Computed values

| Formula | Space group | Case | Functional | Remark | Result |
|---|---|---|---|---|---|
| WHfO4 | I-4m2, No. 119 | at the lattice parameters of HfTiO4 | DFT (PBEsol) | - | density of states within about 0.2 eV of the Fermi energy 0.515 states/eV per atom |
| ZnIr4Zr | F-43m, No. 216 | pressure: 3 GPa | DFT-LDA | - | density of states within about 0.2 eV of the Fermi energy 0.782 states/eV per atom |
| TaWO4 | Cmmm | - | DFT-LDA | doubtful | density of states within about 0.2 eV of the Fermi energy 0.425 states/eV per atom |
| PtCoLaSi2 | I-4m2, No. 119 | - | DFT (PBEsol) | - | density of states within about 0.2 eV of the Fermi energy 0.568 states/eV per atom; spin polarization near E_F 15.54 %; maximum atom-resolved spin moment 0.834 μ_B |
| Au4InSn | C2 | +0.8% biaxial strain in the (001) plane | DFT (PBEsol) | - | density of states within about 0.2 eV of the Fermi energy 0.319 states/eV per atom; E_strained − E_unstrained 1.184 meV/atom; half-trace of the in-plane stress tensor (compression negative) 1.153 GPa |
| MnLaPS | P4/nmm, No. 129 | - | DFT-LDA | - | density of states within about 0.2 eV of the Fermi energy 0.666 states/eV per atom; spin polarization near E_F -6.25 %; maximum atom-resolved spin moment 1.397 μ_B |
| 1T-NbTe2 | P-3m1, No. 164 | - | PBE+D3(BJ) | - | density of states within about 0.2 eV of the Fermi energy 0.652 states/eV per atom; ⟨v_F⟩ 4.581 10⁵ m/s |
| SnAuLi2 | F-43m, No. 216 | - | rev-vdW-DF2 | - | density of states within about 0.2 eV of the Fermi energy 0.256 states/eV per atom; ⟨v_F⟩ 10.54 10⁵ m/s |
| RuTiPb2O6 | Pmm2, No. 25 | -1.6% isotropic strain within the (001) plane | vdW-DF-cx | doubtful: the k-mesh, or the interpolation on it, may be too coarse | density of states within about 0.2 eV of the Fermi energy 0.401 states/eV per atom; spin polarization near E_F 6.39 % |
| Al4Cu2CoIr | Cmm2, No. 35 | +1.5% [010] uniaxial strain | DFT (PBE) | - | density of states within about 0.2 eV of the Fermi energy 0.091 states/eV per atom; E_strained − E_unstrained 2.365 meV/atom; σ (uniaxial, tension positive) 3.834 GPa |
| Pt2Ni2GeSi3 | Pm | - | LAK | - | density of states within about 0.2 eV of the Fermi energy 0.260 states/eV per atom |
| NiRu2Ge2Si | P3m1, No. 156 | pressure: 9 GPa | optB88-vdW | - | density of states within about 0.2 eV of the Fermi energy 0.944 states/eV per atom |